Computed values

We ran r2SCAN shifted to the HSE06 gap on NpMg2K3S6 in C2/m and found that its RI (λ = 589 nm, ⊥ ab plane) is 2.27, its refractive index at 589 nm in a direction 21° from the a axis is 2.46 and its index of refraction at 589 nm along a principal axis tilted 21° from b is 2.58.
We ran r2SCAN on BiPd3 in Pmma and found that its PDOS(E_F) of palladium 4d orbitals per eV per atom of Pd is 0.31, its PDOS(E_F) of bismuth 6s orbitals per eV per atom of Bi is 0.14 and its PDOS(E_F) of bismuth 6p orbitals per eV per atom of Bi is 0.39.
We ran r2SCAN on Na5AlP2O8F2 in P-3 and found that its V_zz at the Al nucleus is -0.52 ×10²¹ V/m², its asymmetry parameter η of the Al EFG tensor is 0.71, its magnitude of C_Q(Al) is 1.86 MHz, its highest zero-field quadrupole resonance frequency of the Al nuclei is 0.515 MHz, its V_zz at the P nucleus is -2.47 ×10²¹ V/m² and its asymmetry parameter η of the P EFG tensor is 0.95.
We ran HSE06 on C11H9Cl2N3O in P-1 and found that its calculated band-gap energy is 3.8 eV.
When K5NbO4Cl2 in Amm2 is calculated with r2SCAN shifted to the HSE06 gap, the E_onset (direct absorption, α = 1/μm) is 5.86 eV, the calculated absorption onset relative to the band gap is 0.51 eV, the E_onset (direct absorption, α = 10/μm) is 6.72 eV, the direct absorption coefficient at 589 nm is 0.00 per μm and the ideal solar cell efficiency η (thickness L = 0.5 μm, direct absorption) is 0.0 %.
We ran r2SCAN on In5Ga2Sn in P-1 and found that its lightness (L*) is 94, its color coordinate a* is -1, its CIE b* is -1 and its C* is 1.
We ran r2SCAN+rVV10 on Bi2ScBa in C2/m and found that its real part of the relative permittivity at 633 nm is 8.4 and its imaginary dielectric function ε_2(633 nm) is 11.
We ran HSE06 on C8H6Br2Cu2N4 in P2_1/c and found that its calculated direct band gap is 1.79 eV and its calculated SOC-corrected band gap is 1.67 eV.